DFT results

Task: estimate the r²SCAN with HSE06 band edges result for an Al-for-Ti substitution in lead titanate (PbTiO3) (space group C2/c, No. 15) (on the 4e position, fractional coordinates 0, 0.43, 0.25) (remark: further charges may be stable).
Answer: (−1/+1) CTL above the VBM 0.60 eV and (−1/+1) CTL below the CBM 3.25 eV

Q: What does HSE06 hybrid DFT give for Cl on O's site in Y3O4Br (space group Cmcm) (site 4c at 0 0.57 0.25) (remark: further charges may be stable)?
A: The (0/+1) CTL above the VBM is 5.01 eV, the (0/+1) CTL below the CBM is 0.76 eV, the (−1/0) CTL above the VBM is 5.35 eV and the (−1/0) CTL below the CBM is 0.42 eV.

Q: What does r²SCAN with HSE06 band edges give for the O self-interstitial in anhydrite (calcium sulfate) (space group Cmcm, No. 63)?
A: The (0/+1) CTL above the VBM is 1.47 eV, the (0/+1) CTL below the CBM is 6.62 eV, the (−1/0) CTL above the VBM is 3.28 eV, the (−1/0) CTL below the CBM is 4.81 eV, the (−2/−1) CTL above the VBM is 4.51 eV and the (−2/−1) CTL below the CBM is 3.58 eV.

Task: estimate the HSE06 hybrid DFT result for a N-for-Te substitution in Sr2TeF2 (space group I4/mmm, No. 139).
Answer: (−1/+1) CTL above the VBM 2.00 eV and (−1/+1) CTL below the CBM 1.12 eV